Computed values

compound  system  theory  remark  result
4H-carborundum  silicon-site strontium, 4H, Si(k) site, q = -2, defect concentration 1×10²⁰ cm⁻³, free-carrier scattering neglected  r²SCAN + T-matrix and Boltzmann transport  this method missed its lab check on dopants that give free carriers; the defect's scattering is probably a little low; may not be converged in the phonon mesh  lattice thermal conductivity at 300 K (perpendicular to c) 150 W/(m K); lattice thermal conductivity at 300 K (along c) 129 W/(m K)
c-boron nitride  boron-site tantalum, charge-neutral, N↑ − N↓ = 2  HSE06 (partly with r²SCAN force constants) + T-matrix and Boltzmann transport  the same calculation in r2SCAN missed its lab check; leaves out scattering by the defect's spin or reorientation; the force constants are rough  lattice thermal conductivity at 300 K (1e17 defects/cm³) 877 W/(m K); lattice thermal conductivity at 300 K (1e18 defects/cm³) 845 W/(m K); lattice thermal conductivity at 300 K (1e19 defects/cm³) 683 W/(m K); lattice thermal conductivity at 300 K (1e20 defects/cm³) 290 W/(m K); lattice thermal conductivity at 300 K (1e21 defects/cm³) 54.5 W/(m K)